formula  space group  system  functional  remark  result
PtSeTe  P3m1  at 2 GPa  r2SCAN+rVV10  -  near-Fermi-level density of states (DOS, window half-width ≈ 0.2 eV) 0.296 states/eV per atom; mean magnitude of the group velocity on the Fermi surface 5.193 10⁵ m/s
CuPt-type GaAs0.5Sb0.5  -  -2.25% biaxial strain in the (0001) plane, other dimensions held  r²SCAN  -  average nearest-neighbour interatomic distance 2.476 Å; min. Ga–1NN distance 2.433 Å; distance from gallium to the furthest atom in its first coordination sphere 2.632 Å
NiPd2PtSi4  Pm  -  DFT-LDA  doubtful: it includes the strain energy of another functional's geometry  E_form -0.6 eV/atom
NiIrRu  I4mm  -  GGA-PBEsol  -  density 15.32 g/cm^3; average nearest-neighbour interatomic distance 2.585 Å; lattice parameter a 2.664 Å; average distance from the Ir site to its 12 nearest neighbors 2.631 Å
HfSe2  Pa-3  -  PET-MAD-S 1.6+D3(BJ) (machine-learned potential)  -  bulk elastic modulus 101 GPa
AlNbC2  P63mc  -  DFT-LDA  doubtful: the gap is so narrow that the bands may be inverted  average electron effective mass 0.35 m_0
SnGe6Pb  P3m1  +0.75% biaxial strain in the (0001) plane  DFT-LDA  -  volume 26 Å^3/atom
ordered Ba0.5Sr0.5Ga4  C2/m  -  RPBE  -  near-Fermi-level density of states (DOS, window half-width ≈ 0.2 eV) 0.270 states/eV per atom
HfSSe  P3m1  +3% shear strain between [0001] and [1-100]  PBE+D3(BJ)  -  calculated minimum direct energy gap 1.542 eV
ordered Sn0.5Ge0.5O2  P-42_1m  -  rigid-ion Morse (force field)  -  shear modulus (VRH average) 139.3 GPa; Young's modulus E in the Hill approximation 351.1 GPa; elastic stiffness c11 366.4 GPa; elastic stiffness c12 189.2 GPa; elastic stiffness c13 147.5 GPa; elastic stiffness c33 504.7 GPa
TiHfMgBaO6  F-43m  -  GGA-PBE  -  E_form -2.8 eV/atom
PbS2  I4/mcm  -0.5% biaxial strain in the (100) plane  SCAN  -  strain energy per atom 0.270 meV atom⁻¹; direction-averaged in-plane stress σ_ip (positive for tension) -0.364 GPa
V3Li2SbO8  R-3m  -  PBE+U  -  highest spin magnetic moment among all atomic sites 1.880 Bohr magnetons
Hg2Cd5SeTe6  Imm2  -  PBE+D4  doubtful: the gap is so narrow that the bands may be crossed or inverted  calculated band gap 0.1 eV
Zn4Cu4AsP3  P-43m  -  GGA-PBE  without LO-TO splitting  highest optical phonon frequency at Γ 286 cm^-1
Ti3SSe5  P3m1  -  GGA-PBE  doubtful: it includes the strain energy of another functional's geometry  E_form -1.1 eV/atom